DFT results

## the reaction HCOOH* → COOH* + H* on Mo(110) precovered with 5.3 Cl per nm², 1.12 nm² cell
rev-vdW-DF2 results
remark: this method missed its lab check on clean surfaces' barriers; the barrier may be too high, as the path starts above the reactants' lowest state; the layer rearranges into a higher form than its reference, and a lower one may exist
reverse activation barrier from the separately adsorbed products: 0.89 eV
change in transition-state energy from the clean surface, with both energies relative to the gas: 0.58 eV

## HCl* dissociation into Cl* and H* on N-precovered, Si-terminated tetragonal MoSi$_{2}$(112) (9.7 N/nm²), 1.24 nm² surface supercell
r²SCAN+rVV10//rev-vdW-DF2 results
remark: the same calculation in rev-vdW-DF2 missed its lab check on clean surfaces' barriers; the surface itself rearranges; the layer rearranges into a lower form than its reference; the layer has a lower arrangement that the search missed; the barrier may be too high, as the path starts above the reactants' lowest state; may include a further rebuilding of the surface
reverse activation barrier from the separately adsorbed products: 2.84 eV

## BH$_{3}$* → BH$_{2}$* + H* on acac-precovered Rh(111) (1.3 acac/nm²), 1.57 nm² cell, acac: acetylacetonate
RPBE//rev-vdW-DF2 results
remark: a bond is so stretched that an adsorbate may be little more than its pieces
reverse activation barrier from the separately adsorbed products: 0.20 eV

## elementary step RuO$_{3}$* → RuO$_{2}$* + O* on C-covered Ru(0001) with 3.9 preadsorbed C atoms per nm², 1.02 nm² surface supercell
RPBE//rev-vdW-DF2 results
remark: the layer rearranges into a higher form than its reference, and a lower one may exist; the search may have missed a lower arrangement of the layer; the top lies below the separated reactants or products
reverse activation barrier from the separately adsorbed products: 0.74 eV